a single adatom of Ru on Mo(110) with one quarter of its top-layer sites taken by W was studied in transition-state theory on r2SCAN+rVV10 (remark: not checked against measurements; the added element's arrangement is assumed), where its Γ_hop per path in the easiest direction at 25 °C equals 0.0016 s⁻¹, its Γ_hop per path in the easiest direction at 100 °C equals 1.7 s⁻¹, its Γ_hop per path in the easiest direction at 250 °C equals 5000 s⁻¹ and its Γ_hop per path in the easiest direction at 400 °C equals 410000 s⁻¹. a single Mo adatom on W(110) covered by one pseudomorphic Ag layer was studied in transition-state theory on RPBE with r2SCAN+rVV10's prefactor (remark: not checked against measurements; the clean slab's structure differs between functionals; the added element's arrangement is assumed; only a scale, as the barrier is under 3 kT), where its Γ_hop per path in the easiest direction at 400 °C equals 8.8e+10 s⁻¹. a single adatom of Mo on Cu(100) with one quarter of its top-layer sites taken by In was studied in transition-state theory on PBEsol with r2SCAN+rVV10's prefactor (remark: not checked against measurements; the adatom is metastable, as it's lower once it enters or rearranges the surface; the adatom is partly embedded, or the surface buckles under it; functionals disagree on its spin; the added element's arrangement is assumed), where its Γ_hop per path in the easiest direction at 25 °C equals 7300 s⁻¹, its Γ_hop per path in the easiest direction at 100 °C equals 370000 s⁻¹, its Γ_hop per path in the easiest direction at 250 °C equals 3.2e+07 s⁻¹ and its Γ_hop per path in the easiest direction at 400 °C equals 3.8e+08 s⁻¹. an isolated Co adatom on Co(0001) biaxially compressed by 1.5% was studied in transition-state theory on RPBE (remark: not checked against measurements), where its Γ_hop per path in the easiest direction at 25 °C equals 2.3e+10 s⁻¹ and its Γ_hop per path in the easiest direction at 100 °C equals 5.9e+10 s⁻¹. an isolated Al adatom on H-covered Ru(0001) (1 ML H, fcc sites) was studied in transition-state theory on RPBE with r2SCAN+rVV10's prefactor (remark: the same calculation in r2SCAN+rVV10 missed its lab check on barriers), where its Γ_hop per path in the easiest direction at 25 °C equals 6.9e+09 s⁻¹, its Γ_hop per path in the easiest direction at 100 °C equals 3.4e+10 s⁻¹, its Γ_hop per path in the easiest direction at 250 °C equals 2.1e+11 s⁻¹ and its Γ_hop per path in the easiest direction at 400 °C equals 5.9e+11 s⁻¹. a single Cu adatom on two layers of pseudomorphic Pt on Ir(111) was studied in transition-state theory on RPBE with r2SCAN+rVV10's prefactor (remark: not checked against measurements; the added element's arrangement is assumed), where its Γ_hop per path in the easiest direction at 25 °C equals 1.2e+10 s⁻¹ and its Γ_hop per path in the easiest direction at 100 °C equals 3.6e+10 s⁻¹. Within transition-state theory on PBEsol with r2SCAN+rVV10's prefactor, a single Cu adatom on one layer of pseudomorphic Nb on Ta(110) (remark: not checked against measurements; the added element's arrangement is assumed) is found to have a Γ_hop per path in the easiest direction at 25 °C of 1.5e+07 s⁻¹, a Γ_hop per path in the easiest direction at 100 °C of 1.4e+08 s⁻¹, a Γ_hop per path in the easiest direction at 250 °C of 1.9e+09 s⁻¹ and a Γ_hop per path in the easiest direction at 400 °C of 7.8e+09 s⁻¹. a single adatom of Ag on a one-layer-thick MoS2 sheet was studied in transition-state theory on HSE06//r2SCAN+rVV10 with r2SCAN+rVV10's prefactor (remark: the same calculation in r2SCAN+rVV10 missed its lab check on barriers; only a scale, as the barrier is under 3 kT), where its Γ_hop per path in the easiest direction at 25 °C equals 1.4e+11 s⁻¹, its Γ_hop per path in the easiest direction at 100 °C equals 2e+11 s⁻¹, its Γ_hop per path in the easiest direction at 250 °C equals 3.1e+11 s⁻¹ and its Γ_hop per path in the easiest direction at 400 °C equals 3.9e+11 s⁻¹. Within transition-state theory on PBEsol, an isolated ruthenium adatom on a two-layer pseudomorphic ruthenium film on the (111) surface of rhodium (remark: not checked against measurements; the added element's arrangement is assumed) is found to have a Γ_hop per path in the easiest direction at 25 °C of 270 s⁻¹, a Γ_hop per path in the easiest direction at 100 °C of 29000 s⁻¹, a Γ_hop per path in the easiest direction at 250 °C of 5.9e+06 s⁻¹ and a Γ_hop per path in the easiest direction at 400 °C of 1.1e+08 s⁻¹. Within transition-state theory on r2SCAN+rVV10, a single adatom of Pt on a one-layer-thick WSe2 sheet (remark: this method missed its lab check on barriers) is found to have a Γ_hop per path in the easiest direction at 25 °C of 470 s⁻¹, a Γ_hop per path in the easiest direction at 100 °C of 51000 s⁻¹, a Γ_hop per path in the easiest direction at 250 °C of 1.1e+07 s⁻¹ and a Γ_hop per path in the easiest direction at 400 °C of 2e+08 s⁻¹. an individual Ru atom on the (0001) surface of Ti was studied in transition-state theory on PBEsol (remark: the same calculation in r2SCAN+rVV10 missed its lab check on barriers; the program warned about an electronic state), where its Γ_hop per path in the easiest direction at 25 °C equals 7.7e+06 s⁻¹, its Γ_hop per path in the easiest direction at 100 °C equals 9.7e+07 s⁻¹, its Γ_hop per path in the easiest direction at 250 °C equals 1.8e+09 s⁻¹ and its Γ_hop per path in the easiest direction at 400 °C equals 8.8e+09 s⁻¹. Within transition-state theory on rev-vdW-DF2, a single adsorbed magnesium atom on bare (0001)-oriented theta-TaN terminated by its tantalum plane (remark: the same calculation in r2SCAN+rVV10 missed its lab check on barriers) is found to have a Γ_hop per path in the easiest direction at 25 °C of 1.6e+10 s⁻¹ and a Γ_hop per path in the easiest direction at 100 °C of 4.7e+10 s⁻¹. Within transition-state theory on HSE06//r2SCAN+rVV10 with r2SCAN+rVV10's prefactor, an Ir adatom on bare MgO(100) (remark: the same calculation in r2SCAN+rVV10 missed its lab check on barriers; assumes that the spin changes freely along the path) is found to have a Γ_hop per path in the easiest direction at 25 °C of 14 s⁻¹, a Γ_hop per path in the easiest direction at 100 °C of 2200 s⁻¹, a Γ_hop per path in the easiest direction at 250 °C of 720000 s⁻¹ and a Γ_hop per path in the easiest direction at 400 °C of 1.8e+07 s⁻¹. a single Sn adatom on bare TiN(100) was studied in transition-state theory on r2SCAN+rVV10 (remark: this method missed its lab check on barriers; the program warned about an electronic state), where its Γ_hop per path in the easiest direction at 25 °C equals 0.082 s⁻¹, its Γ_hop per path in the easiest direction at 100 °C equals 38 s⁻¹, its Γ_hop per path in the easiest direction at 250 °C equals 42000 s⁻¹ and its Γ_hop per path in the easiest direction at 400 °C equals 2.1e+06 s⁻¹. a single Si adatom on bare CoSi2(111), ending in a Si-Co-Si trilayer was studied in transition-state theory on rev-vdW-DF2 with r2SCAN+rVV10's prefactor (remark: the same calculation in r2SCAN+rVV10 missed its lab check on barriers), where its Γ_hop per path in the easiest direction at 25 °C equals 2000 s⁻¹, its Γ_hop per path in the easiest direction at 100 °C equals 170000 s⁻¹, its Γ_hop per path in the easiest direction at 250 °C equals 2.6e+07 s⁻¹ and its Γ_hop per path in the easiest direction at 400 °C equals 4.4e+08 s⁻¹. Within transition-state theory on PBEsol with r2SCAN+rVV10's prefactor, an individual Mo atom on the (100) surface of Ag (remark: the same calculation in r2SCAN+rVV10 missed its lab check on barriers) is found to have a Γ_hop per path in the easiest direction at 25 °C of 130 s⁻¹, a Γ_hop per path in the easiest direction at 100 °C of 16000 s⁻¹, a Γ_hop per path in the easiest direction at 250 °C of 3.6e+06 s⁻¹ and a Γ_hop per path in the easiest direction at 400 °C of 7.3e+07 s⁻¹.